{"formula": "interstitial H close to the a-SiO₂/(010)-oriented β-Ga₂O₃ interface", "case": "0.6 Å inside a-SiO₂ from interface 2, coordinated by 1 O (q = +1) or 1 Ga (q = -1)", "xc": "hybrid DFT (HSE06)", "remark": "one site in one model; this method missed its lab check", "thermodynamic transition level ε(+1/-1) relative to the β-Ga₂O₃ VBM [eV]": 4.02, "transition level below conduction band of β-Ga2O3 (+1/-1) [eV]": 0.17, "thermodynamic charge-state transition energy (+1/-1) measured from the valence band top of amorphous SiO₂ [eV]": 3.77, "trap level (+1/-1) below EC of a-SiO₂ [eV]": 3.70}
{"formula": "C on O's site near the interface of amorphous Al2O3 on β-Ga2O3(-201)", "case": "3.4 Å into the β-Ga2O3 from interface 1", "xc": "HISS", "remark": "one site in one model; the same calculation in HSE06 missed its lab check", "thermodynamic transition level ε(+2/+1) relative to the β-Ga₂O₃ VBM [eV]": 3.54, "thermodynamic transition level ε(+1/-1) relative to the β-Ga₂O₃ VBM [eV]": 3.67, "thermodynamic transition level ε(-1/-2) relative to the β-Ga₂O₃ VBM [eV]": 4.99}